aminated (001) face of monoclinic-phase HfO₂ carrying 3.8 bridge-bonded NH₂ and 3.8 bridge-bonded OH per square nanometer, after adsorbing 3.8 molecules of HF per square nanometer, periodic surface cell, 1.05 nm² in area / r²SCAN+rVV10 (remark: a rebuilt layer, which a real surface needn't reach; the starting surface has a lower form) / number of broken back bonds per cell 4
the gas-phase reaction InH2(OH) → InH + H2O / CCSD(T)//PBE0-D3(BJ) (remark: not checked against measurements) / 298 K reaction enthalpy 29.0 kJ/mol